DFT results

CuAgSrSi2 (I-4m2), Pt_Ag, 1 in 5
functional: HSE06
density of states within about 0.4 eV of the Fermi level: 0.287 states/eV per atom

Sn4Si4C5Ge3 (P1)
functional: r2SCAN
density of states within about 0.4 eV of the Fermi level: 0.090 states/eV per atom

TaIrCo4 (F-43m), neutral Ir vacancy, 24-atom cell, from the pure elements
functional: HSE06
remark: doubtful: it includes the strain energy of another functional's geometry
formation energy: 2.93 eV

ZnCd4SSe4 (R3m)
functional: r2SCAN
lattice constant a: 4.225 Å
lattice constant c: 52.15 Å

La2Pt3IrSn4 (C222), neutral La vacancy, 30-atom cell
functional: HSE06
density of states within about 0.4 eV of the Fermi level: 0.440 states/eV per atom

ZnRu6V5(010) surface (Cmmm), 6.3 Å film
functional: LDA
density of states within about 0.2 eV of the Fermi level: 1.187 states/eV per atom

AgRhMg3 (Cmcm), neutral V_Mg (next to 2 Ag, 9 Mg and 3 Rh), 30-atom cell
functional: r2SCAN
density of states within about 0.4 eV of the Fermi level: 0.391 states/eV per atom

NbEuNaKO5(100) surface (P4/nmm), 5.6 Å film
functional: PBEsol
electron affinity: 4.18 eV

MoWCr2N4 (P3m1), Sn_Cr (site 2 of 4), 25% Sn
functional: LDA
density of states within about 0.4 eV of the Fermi level: 0.599 states/eV per atom
net spin moment of the cell: 0.000 μB
largest spin moment on one atom: 0.000 μB
spin polarisation near the Fermi level: 10.14 %

Sn6GaIn8 (R-3)
functional: LDA
remark: doubtful: it includes the strain energy of another functional's geometry
formation energy: 0.05 eV per atom

Co5Ir (P-62m)
functional: r2SCAN+rVV10
density of states within about 0.4 eV of the Fermi level: 0.813 states/eV per atom
spin polarisation near the Fermi level: -63.05 %
largest spin moment on one atom: 1.934 μB

Sb2STe2 (R-3m)
functional: r2SCAN+D3(BJ)
calculated band gap: 0.28 eV